DFT results

gas-phase dissociative ionization e⁻ + AsMe2(NHtBu) → AsMe(NHtBu) + CH3⁺ + 2 e⁻ by B2GP-PLYP-D3(BJ)//ωB97X-D3(BJ) (remark: not checked against measurements) → 0 K thermochemical threshold energy 12.30 eV
W (Im-3m), step along [01-1] (that of faces tilted towards (111)) on the (211) surface, unreconstructed, one layer high, from the vicinal (855) surface with terraces 11.8 Å wide, for the W atom with 13 neighbours within 3.28 Å by GGA-PBEsol → outward displacement from the bulk position normal to the vicinal surface 0.12 angstrom, mean signed deviation of bond lengths from their bulk values -0.5 %, occupied d-band center relative to the Fermi level -2.79 eV